Simulation summary

Q: What does PBE0-D3(BJ) give for the gas-phase reaction SH → S + H?
A: The length of the S-H bond to the dissociating ligand before dissociation is 1.345 angstrom, the total Mayer-Wiberg bond order to the leaving ligand is 0.98, the inverse compliance constant of the breaking bond is 421 N/m, the net Bader charge on the leaving group in the reactant is -0.03 e and the D_e to unrelaxed fragments is 363 kJ/mol.